DFT results

Formula, Space group, Case, Method, Remark, Result
TaRu5Si4, "P4/mmm, #123", (110) in-plane biaxial strain of +0.75%, r2SCAN, -, lattice constant a 2.912 Å; lattice constant c 15.43 Å; density 10.13 g/cm³; mean distance to the nearest neighbour 2.507 Å; shortest distance from Ru to its first shell of neighbours 2.446 Å; longest distance from Ru to its first shell of neighbours 2.912 Å
AuSbTe, "C2/c, #15", -, PBEsol+D3(BJ), -, calculated smallest direct gap 0.432 eV
ScGaAl2N4, "P-42m, #111", -, MACE-MPA-0 (machine-learned potential), -, lowest optical phonon at the zone centre (negative if imaginary) 194.2 cm⁻¹
Sc6TaSbO2, "Fm-3m, #225", -, HSE12s, -, lowest optical phonon at the zone centre (negative if imaginary) 80.01 cm⁻¹
CuSiO3, "Pmma, #51", -, r2SCAN, not the ground state, magnetic moment 0.20 μB per atom
Sc2B3N5, I-4m2, at 2 GPa, PBEsol, -, lowest optical phonon at the zone centre (negative if imaginary) -158.6 cm⁻¹
Au7Cu, "Fm-3m, #225", -, EAM (force field), -, volume 16.4 Å³ per atom
Sc6Sn2SiTe3, C2/m, at 1.5 GPa, PET-OMAD-S (machine-learned potential), without LO-TO splitting, highest zone-center phonon 324 cm⁻¹